compound; symmetry; system; theory; remark; result
EtSH adsorbed on amorphous Si3N4 with 4.3 NH2 and 4.3 NH per nm²; -; coverage 0.86 per nm², intact; r²SCAN+rVV10; "one small patch, and a learned potential made the glass; the surface is metastable, as it has a lower form"; "shortest hydrogen bond donated by the adsorbate's S-H group, H···N distance 2.03 Å; maximum change in S–H bond length upon adsorption 0.027 Å"
GaRhY; Pnma; r2SCAN-optimized geometry with lattice parameters b < a < c; DFT-HSE06; -; Sharvin conductance per unit area through the (111) plane 0.571 ×10¹⁵ S/m²
gas-phase dissociative electron attachment e⁻ + RhCp(C2Me2)(CO) → Rh(C2Me2)(CO)⁻ + Cp; -; C2Me2: 2-butyne; B2GP-PLYP-D3(BJ)//ωB97X-D3(BJ); not checked against measurements; E_th (thermochemical, 0 K) 1.82 eV
the gas-phase reaction BMe2(CH2SiMe3) → BMe2 + CH2SiMe3; -; -; a collision-limit estimate on PBE0-D3(BJ); not checked against measurements; "log₁₀ of the upper-bound high-pressure-limit rate coefficient in s⁻¹ at 200 °C -26.8; log₁₀ of the upper-bound high-pressure-limit rate coefficient in s⁻¹ at 300 °C -18.5; log₁₀ of the upper-bound high-pressure-limit rate coefficient in s⁻¹ at 400 °C -12.7"
Si(100)-(2×1), with one H on each dimer atom; -; reaction Si-H* + Mo(NMe2)4 → Si-NMe2* + MoH(NMe2)3 (Mo(NMe2)4 = tetrakis(dimethylamido)molybdenum), 1.18 nm² cell; optB88-vdW//r²SCAN+rVV10; "r2SCAN+rVV10 missed its lab check on barriers; from a constrained structure, not a true saddle"; ΔE‡ relative to the separated reactants 0.06 eV
NH2 adsorbed on Ru(0001) precovered with 1.3 dmbd per nm²; -; 1.59 nm² cell, dmbd: 2,3-dimethylbutadiene; rev-vdW-DF2; -; "shortest adsorbate-to-substrate N–Ru bond distance 2.11 Å; N-H bond length of the adsorbed species 1.02 Å"
attack by water, facilitated by aqueous H2PO4⁻, that cleaves the Si–N linkage of a Si(NH2)3-NH2 cluster representing silicon nitride; -; 3 additional explicit water molecules, 1 M etchant, associative mechanism; ωB97M-V/SMD//B3LYP-D4; this method missed its lab check; "E_elec(RC) rel. to isolated reactants -48.3 kJ/mol; ΔE_elec of TS1 (Si-O formation) vs. separated reactants -36.6 kJ/mol; electronic energy of intermediate 1 (adduct) referenced to the infinitely separated reactants -92.1 kJ/mol; second-step (2 H transfers) transition-state electronic energy relative to the reactants at infinite separation -59.1 kJ/mol; INT2 (adduct) electronic energy relative to infinitely separated reactants -123.0 kJ/mol; TS3 electronic energy referenced to the free reactants (Si-O bond-forming step) -52.1 kJ/mol"
gas-phase dissociation GeCl3(Me-amd) → GeCl2(Me-amd) + Cl; -; Me-amd: N,N'-dimethylacetamidinato; PBE0-D3(BJ)//ωB97X-D3(BJ); not checked against measurements; bond dissociation energy (BDE) at 0 K 3.70 eV
atomic H coadsorbed with 10.7 preadsorbed Si atoms per nm² on Mo(110); -; periodic surface cell of 1.12 square nanometres; rev-vdW-DF2; -; "net Bader charge of the adsorbate -0.61 e; work function shift upon adsorption -0.06 eV; maximum harmonic vibrational wavenumber of the adsorbate 2075 cm⁻¹"
α-cristobalite SiO2(101) with 4.9 single silanols per nm²; -; "C atom (in C3H10N, which has no bond to the surface; bonded to 2 H, N and C) of reacted HNEtMe (turned into C3H10N (with H from the slab, with no bond to the surface)), coverage 0.61 per nm²"; r²SCAN+rVV10; other products may be lower; "d_C-H 1.09 Å; d_C-N 1.49 Å; bonded C–C distance 1.51 Å; height h above the top non-H atom of the adsorbate-free slab 1.2 Å"
bare C54-TiSi2(001); -; C atom (bonded to 3 H and C) of intact adsorbed GaEt3, coverage 0.64 per nm²; PBEsol ΔSCF on r²SCAN+rVV10 geometries; "not checked against measurements; the thin slab distorts; the surface is metastable, as it has a lower form; at best metastable, as a reacted form is lower"; C 1s core-electron binding energy shift (ΔCEBE) from C bonded to 3 H and C in an isolated GaEt3 molecule, with the adsorbate-free slab's work function added -1.50 eV
a-InGaZnO4 (cooling rate 3 K/ps); -; "O atom (bonded to 2 In and 1 Ga; 2.82 Å from the defect) at an O vacancy holding one H (charge -1; as H on metal; the missing O was bonded to 1 Ga and 2 Zn; nearest metals Ga at 1.8 Å, Zn at 2.0 Å, Zn at 2.7 Å, Ga at 3.0 Å and Ga at 3.3 Å)"; DFT-r2SCAN; "such values missed their lab check; a learned potential made the glass; metals trap two of the electrons, and in HSE06 such forms are almost never as stable as charge +1; includes a lasting rearrangement of the glass"; "C_Q (e²qQ/h) of ¹⁷O 5.53 MHz; quadrupole asymmetry parameter η 0.49"
CH3Cl adsorbed on Al-terminated γ-TiAl(110); -; -; rev-vdW-DF2; -; "shortest adsorbate-to-substrate Cl–Al bond distance 2.79 Å; C-H bond length of the adsorbed species 1.09 Å; C-Cl bond length of the adsorbed species 1.81 Å"
Mo-site-doped 2H-MoSe2 (P63/mmc) with an atomic ratio Ta/(Mo + Ta) of 4.17% (6.7×10²⁰ cm⁻³); -; layered crystal in bulk form, neutral dopant superlattice, r2SCAN+rVV10 cell parameters of the undoped host, SOC excluded; HSE06 on r²SCAN+rVV10 geometries; "this method missed its lab check; the sampled k-points may miss some valleys"; "hole optical effective mass 0.942 m0; unscreened plasma energy ħω_p 0.992 eV"
I adatom on Si-terminated TaSi2(10-12); -; -; detailed balance with unit sticking on optB88-vdW//rev-vdW-DF2; "the same calculation in rev-vdW-DF2 missed its lab check on binding energies; the surface itself rearranges"; "log10 of the desorption rate constant in s⁻¹ at 200 °C -14.6; log10 of the desorption rate constant in s⁻¹ at 300 °C -9.6; log10 of the desorption rate constant in s⁻¹ at 400 °C -6.0"
gas-phase reaction AsH2Et → AsH3 + C2H4; -; -; PBE0-D3(BJ); not checked against measurements; "reaction enthalpy change, ΔH_rxn (298 K) 112.1 kJ/mol; ΔS(298 K, 1 bar) for the reaction 139 J/(mol K)"
bare (0001) surface of α-Al2O3; -; "Si atom (in C6H16NSi; bonded to 2 H and N, and to O of the surface) of reacted SiH3(NiPr2) (split into C6H16NSi (on Al and O) and H (on Al)), 0.73 nm⁻² coverage"; r²SCAN ΔSCF on r²SCAN+rVV10 geometries; "its lab check passed, but had no case like this; other products may be lower"; BE(Si 2p3/2) relative to E_vac of the surface prior to adsorption (single-line experimental calibration) 107.07 eV
cation-codoped polar orthorhombic ZrO2 containing Ga (3.12% of cation sites) and Nb (3.12% of cation sites); -; σ = 0, Zr30GaNbO64 SQS (one configuration), monodomain, direction 1 = longest axis, direction 3 = +P defined from the fluorite structure; DFT-HSE06; not checked against measurements; "elastic modulus C11 312 GPa; elastic modulus C22 392 GPa; elastic modulus C33 394 GPa; elastic modulus C23 127 GPa; elastic modulus C13 87 GPa; elastic modulus C12 116 GPa"
clean (110) surface of NiAl; -; "O atom (bonded to C; O-C 1.14 Å; one of 2 alike) of intact adsorbed Ni(CO)4, 1.08 nm⁻² coverage"; PBEsol ΔSCF on r²SCAN+rVV10 geometries; "not checked against measurements; partly dissociated, with a bond stretched by over 18%; at best metastable, as a reacted form is lower"; O 1s XPS chemical shift referenced to O bonded to C in the free Ni(CO)4 molecule after addition of the adsorbate-free surface's work function -2.40 eV
bare RuAl(110); -; "surface Ru atom (bonded to 6 Al and 4 Ru, and to 2 C and Co of the adsorbate; 0.3 Å above the adsorbate-free surface's top heavy atom) beside reacted CoCp2 (split into C10H8Co (on Ru) and 2 × H (on Ru)), coverage 1.00 per nm²"; RPBE ΔSCF on r²SCAN+rVV10 geometries; "its lab check passed, but had no case like this; its calibration, in a metal, may not carry over; other products may be lower"; Ru 3d5/2 core-level binding energy (CLBE, Fermi-level reference, aligned to one measured peak) 279.17 eV
gaseous Pt(OH)⁺; -; triplet, cation of: hydroxoplatinum; ωB97X-D3(BJ); -; "Hirshfeld charge on Pt 0.89 e; Hirshfeld charge on the OH ligand 0.11 e; Hirshfeld spin on Pt 1.46; spin population (Hirshfeld) of the hydroxido ligand 0.54"
the aqueous cleavage of the Ge-H bond of GeH(GeH3)2-H (a cluster model of germanium) by water; -; 2 further explicit waters, in pure water, direct path with no adduct; ωB97M-V/C-PCM//B3LYP-D4; "this method missed its lab check; the change with temperature is unreliable; ωB97M-V's barriers for Ge and SiGe are far above those from measured etch rates"; "log10 of the reaction rate per bond in 1/s from the Eyring equation for pure water at 80 °C -27.3; log10 of the reaction rate per bond in 1/s from the Eyring equation for pure water at 160 °C -21.4"
gaseous CH3CO; -; name: acetyl radical; r²SCAN-D4//ωB97X-D3(BJ); this method's mean absolute error is over its lab check's limit; adiabatic electron affinity 0.27 eV
Si-Br bond scission by HF in the halogen-etched Si model cluster Si(SiH3)3-Br in water; -; 3 additional explicit water molecules, 1 M etchant, associative mechanism; r²SCAN-D4/SMD//B3LYP-D4; "this method missed its lab check; no saddle was found, so a constrained structure stands in for it"; G_rel(TS2) at 25 °C (Si–Br bond rupture, isolated reactants = 0) 43.3 kJ/mol